At the r2SCAN meta-GGA level, PrPdIn [P-62m] shows a bulk modulus of 85 GPa.